Computed values

LaAuSnTe3 (P21/m) / r²SCAN+rVV10 / calculated bandgap energy 0.56 eV
LiCmCl4 (I41/a) / HSE06 / calculated bandgap energy 5.77 eV
orthorhombic C₃H₁₀N₂TeZn (Pbcm, #57) / HSE06 / calculated bandgap energy 4.27 eV
triclinic C₈H₈Cl₂N₄ (P-1, #2) / HSE06 / calculated bandgap energy 4.11 eV
Li4SiO4 (Cmcm) / HSE06 / calculated bandgap energy 7.35 eV
triclinic C₆H₁₀FNO₄ (P-1, #2) / HSE06 / calculated bandgap energy 6.16 eV
monoclinic Ba₆Sb₂AsS (P2₁/c, #14) / HSE06 / calculated bandgap energy 0.00 eV
monoclinic C₁₁H₁₇NO₆ (P2₁, #4) / HSE06 / calculated bandgap energy 6.45 eV
hexagonal Tc₂N (P6₃/mmc, #194) / HSE06 / calculated bandgap energy 0.00 eV
monoclinic Cr₄Cu₂CaBa₄F₂₈ (C2, #5) / HSE06 / calculated bandgap energy 1.38 eV
Lu6UO12 (R-3) / r2SCAN / calculated bandgap energy 1.85 eV
rhombohedral NiMn₂V₃P₆O₂₄ (R3, #146) / HSE06 / calculated bandgap energy 2.49 eV
trigonal AgTmTe₂ (P-3m1, #164) / r²SCAN+rVV10 (remark: 4f levels left out) / calculated bandgap energy 0.85 eV
orthorhombic InCmS₃ (Pmc2₁, #26) / HSE06 / calculated bandgap energy 2.34 eV
triclinic In₆Nb₂Cs₁₃As₁₀ (P-1, #2) / HSE06 / calculated bandgap energy 0.43 eV
trigonal calcium perrhenate (P-3m1, #164) / HSE06 / calculated bandgap energy 5.47 eV